Calculated properties

Compound, Space group, System, Theory, Remark, Log10 of the vacancies per host atom needed to trap half of the Cl (100 °C), Log10 of the vacancies per host atom needed to trap half of the Cl (400 °C), Log10 of the vacancies per host atom needed to trap half of the Cl (800 °C)
TaN, P-6m2, chlorine trapped by the nitrogen vacancy, RPBE on rescaled r²SCAN geometries, "not checked against measurements; the small cell strains the interstitial, raising its energy", -105.3, -58.1, -36.3